Computed values

pristine (110) facet of rutile-type TiO2, Cl atom (bonded to Ti of the surface) of the adsorbed product of the step MoO2Cl2 → MoO2Cl* + Cl*, adsorbed at a surface density of 0.87 × 10¹⁴ per cm²
functional: HSE06 ΔSCF on r2SCAN+rVV10 geometries
remark: not checked against measurements; the product may have lower forms
Cl 2p3/2 binding energy shift relative to Cl bonded to Mo in gas-phase MoO2Cl2: -2.56 eV

unsupported 5-cation-layer HfO2 (111) slab cleaved from the monoclinic P21/c phase, 49 Å² surface cell, 4 HF added to each of the top and bottom faces
functional: one-shot HSE06 on r2SCAN+rVV10 orbitals and geometries
remark: this method missed its lab check; sensitive to the arrangement of H; the k-mesh can miss a band edge
ionization energy from the bulk VBM averaged over both surfaces: 8.58 eV

gas-phase reaction Cu(Me-amd) → Cu + Me-amd, Me-amd: N,N'-dimethylacetamidinato
functional: a collision-limit estimate on PBE0-D3(BJ)
remark: not checked against measurements
upper limit of log10 k∞ (k∞ in s⁻¹) at 200 °C: -9.7
upper limit of log10 k∞ (k∞ in s⁻¹) at 300 °C: -5.2
upper limit of log10 k∞ (k∞ in s⁻¹) at 400 °C: -2.0

SiO2/Si(110) interface, Si atom (bonded to 3 O at 1.63 to 1.64 Å and 1 Si at 2.38 Å; 1.4 Å from the defect's centre; 5.4 Å into the amorphous SiO2 from the interface) at an O vacancy (charge 0; 4.7 Å into the amorphous SiO2 from the interface) in a stack
functional: r2SCAN ΔSCF on HSE06 geometries
remark: atoms' shifts narrowly missed their lab check; one small model of the interface; the frozen core made Si's shifts 12% too large in test molecules
Si 2p core-level shift relative to the same atom in the defect-free structure: -0.77 eV

isolated neutral N–Zr diatomic system, vs. E_cm, classical scattering on the repulsive part of V(r), lowest state found
functional: scalar-relativistic PBE0
remark: not checked against measurements
momentum transfer cross-section σ_mt at a collision energy of 100 eV: 2.49 Å²
momentum transfer cross-section σ_mt at a collision energy of 300 eV: 1.53 Å²
momentum transfer cross-section σ_mt at a collision energy of 1000 eV: 0.729 Å²
momentum transfer cross-section σ_mt at a collision energy of 3000 eV: 0.322 Å²

CoCl2 on Co/Si-terminated CoSi(100)
functional: rev-vdW-DF2
minimum adsorbate–surface Co–Si distance: 2.18 Å
shortest bond from adsorbate Co to surface Co: 2.48 Å
minimum adsorbate–surface Cl–Co distance: 2.25 Å
longest Co-Cl bond length in the adsorbate: 2.23 Å

the gas-phase oxidative addition Pt(CH3)2 + CH3CH2I → Pt(C2H5)(CH3)2I
functional: PW6B95-D3(BJ)//ωB97X-D3(BJ)
remark: the same calculation in ωB97M-V missed its lab check on activation energies; backside and radical paths weren't searched
Δ‡H at 298 K (singlet PES, referenced to separated reactants): -19.6 kJ/mol

gas-phase reaction InBr3(AsH3) → InBr3 + AsH3
functional: a collision-limit estimate on ωB97M(2)//PBE0-D3(BJ)
remark: not checked against measurements
upper limit of log10 k∞ (k∞ in s⁻¹) at 200 °C: 11.1
upper limit of log10 k∞ (k∞ in s⁻¹) at 300 °C: 12.1
upper limit of log10 k∞ (k∞ in s⁻¹) at 400 °C: 12.9

the reaction Si(CH3)3(N(C(CH3)(NCH(CH3)2))(CH(CH3)2))* → iPr-amd* + Si(CH3)3* on Co(0001), iPr-amd: N,N'-diisopropylacetamidinate
functional: optB88-vdW//rev-vdW-DF2
remark: not checked against measurements
energy of reaction with all species adsorbed separately: -0.91 eV

amorphous RuO2 film on Ru(0001) bearing 3.8 OH/nm² (model of the native oxide on Ru), reaction Hacac → acac* + H* (by O-H scission; Hacac = acetylacetone (enol)), surface cell area 1.57 nm²
functional: r2SCAN+rVV10
remark: one patch of a glass that a learned potential made
d_TS(H–O) of the bond formed in the reaction: 1.23 Å
O–H separation at the saddle point for the bond that breaks: 1.22 Å
TS imaginary frequency (lower bound): 1251 cm^-1

amorphous SiO2 with 4.1 OH per 100 Å² of surface, reaction [C2H3O2]* + RuCp2 → C5H5* + [C2H3O2]Ru(C5H5) (RuCp2 = bis(cyclopentadienyl)ruthenium) at a full inhibitor layer of acetic acid (bound by AcOH + OH* → C2H3O2* + H2O; 3.4 per nm²), surface cell area 1.45 nm²
functional: optB88-vdW//r2SCAN+rVV10
remark: not checked against measurements; one patch of a glass that a learned potential made; the separated products may be too high; the slab has a lower form
net reaction energy with reactants and products at infinite separation: 2.45 eV

Pd_6 cluster on the clean GaN(10-10) surface, lowest-energy geometry found, no chemical reaction with the support
functional: r2SCAN+rVV10
remark: this method missed its lab check; a larger cell may hold a lower, longer shape
island binding energy per atom with respect to well-separated adatoms (> 0 if bound): 0.59 eV
energy required to detach a single atom from the cluster onto the bare surface as an isolated adatom: 0.80 eV
E_b/n relative to isolated gas-phase atoms (positive = bound): 3.54 eV
splitting energy into 4-atom + 2-atom adsorbed clusters: 1.46 eV
splitting energy into 3-atom + 3-atom adsorbed clusters: 1.52 eV

Mo [Im-3m, no. 229], substitutional-interstitial Ti-H pair (Ti on the Mo site), supercell of 108 sites, pair distance 1.83 Å, 2 shared host neighbours, H with 3 neighbouring Mo
functional: r2SCAN
shortest hydrogen-molybdenum distance: 1.83 Å

SiO2/Si0.75Ge0.25(110) strained to Si, Si dangling bond (backed by three Si, a centre of the Pb family) near the interface, 0.9 Å into the Si0.75Ge0.25 from interface 1, total charge 0, reaction: Si• + HF → Si-F + H
functional: r2SCAN + harmonic transition-state theory
remark: one path at one site in one model; the released atom ends up bonded, not free; only H's modes are counted; no tunnelling; not checked against measurements
deuterium kinetic isotope effect (k_H/k_D) on the forward rate constant at 125 °C: 6.6
deuterium kinetic isotope effect (k_H/k_D) on the forward rate constant at 400 °C: 2.9
hydrogen/deuterium rate ratio of the back reaction at 125 °C: 2.2
hydrogen/deuterium rate ratio of the back reaction at 400 °C: 1.7

hydrogen interstitial (H_i) in a-In-Ga-Zn-O with In:Ga:Zn = 5:1:6, 162-atom cell, configuration 3
functional: DD-PBE0 + transition-state theory with r2SCAN prefactors
remark: a learned potential made the glass; the activation energy is too high, to judge by measurements
activation energy for defect diffusion (charge +1, 100–400 °C): 1.25 eV
log10 of the Arrhenius prefactor of the diffusivity in cm²/s for charge +1 between 100 and 400 °C: -1.2

N on Se's site beside N on Se's site in the same plane in free-standing monolayer 2H-WSe2
functional: r2SCAN+rVV10
remark: not checked against measurements
binding energy E_b (neutral defects, positive means attraction): 0.25 eV

reaction [MoO3(OH)]⁻ + C2H4O2 ⇌ [MoO3(C2H3O2)]⁻ + H2O in aqueous solution, ligand, in any protonation state: acetate
functional: DLPNO-CCSD(T)/CBS//B3LYP-D4 plus ωB97M-V/SMD solvation with no outer waters
remark: not checked against measurements, and ωB97M-V/SMD's mean absolute error on binding constants is 8.1 log units
log10(K_eq) at T = 25 °C: -0.6

[SnF(OH)5]²⁻(aq), octahedral structure, 2S + 1 = 1
functional: ωB97M-V/SMD//B3LYP-D4 with no outer waters
partial charge on Sn from IAO population analysis: 1.94 e
Knizia IAO charge on the ligated F atom: -0.73 e
average OH ligand charge (IAO): -0.64 e
intrinsic atomic orbital (IAO) charge of the most positive hydrogen: 0.375 e

ZnMe2 adsorbed on TiN(111), with a full layer of NH in the places of the next N, coverage 1.08 per nm², intact
functional: r2SCAN+rVV10
remark: an idealized termination
deformation energy of the surface: 0.02 eV
adsorbate distortion energy: 0.02 eV
interaction energy between the distorted adsorbate and distorted surface: -0.47 eV
E_ads,nl (nonlocal dispersion part of the adsorption energy): -0.28 eV

Bi_2/(2×2)-O/Ru(0001) (θ_O = 0.25 ML, O at hcp sites), not reacted with the substrate
functional: r2SCAN+rVV10
remark: this method missed its lab check; the slab's magnetism may be an artefact
energy of the heaped or upright form less the flat-lying form: 3.07 eV

amorphous Al2O3 with 7.2 OH per 100 Å² of surface, reaction AlMe3 → AlMe2* + Me* (AlMe3 = trimethylaluminium) at a full inhibitor layer of (dimethylamino)trimethylsilane (bound by SiMe3(NMe2) + H* → SiC3H9* + C2H7N; 2.7 per nm²), less one molecule per cell,, 1.11 nm² periodic slab, gas held at 10 Pa
functional: transition-state theory on ωB97M-V//r2SCAN+rVV10
remark: not checked against measurements; from a constrained structure, not a true saddle; one patch of a glass that a learned potential made; the product can fall back, so it assumes a further step that takes 1 s; the slab has a lower form; with estimated vibrations
lg(r_net / s⁻¹) per site, competing pathways excluded, T = 150 °C: -21.9
lg(r_net / s⁻¹) per site, competing pathways excluded, T = 250 °C: -17.9
lg(r_net / s⁻¹) per site, competing pathways excluded, T = 350 °C: -15.5

amorphous In-Ga oxide (In:Ga = 1:5), Ga atom (bonded to 4 O at 1.81 to 1.89 Å) (the lower in coupling of 2 such), defect-free, quenched sample 2
functional: r2SCAN
remark: such values missed their lab check; a learned potential made the glass
⁷¹Ga quadrupolar coupling constant C_Q: -14.8 MHz
quadrupolar asymmetry: 0.72

gas-phase ion-pair formation e⁻ + InF3(PMe3) → InF3⁻ + PMe3⁺ + e⁻
functional: ωB97M-V//ωB97X-D3(BJ)
remark: not checked against measurements
thermochemical reaction threshold ΔE(0 K): 6.93 eV

clean Si(111)-2×2 with adatoms, band of the Si-B stretch of BH2 bonded to Si (mixed with the motion of the slab's own bonds; one mode per cell) at the reacting site after the step BH3(g) → BH2* + H* (at an adatom and the nearest rest atom (bare Si and bare Si)), 1.5 nm² cell
functional: PBEsol
remark: not checked against measurements; the product may have lower forms; rough, from few k-points
per-cell infrared absorption intensity summed over x and y in the surface plane: 8.8 km/mol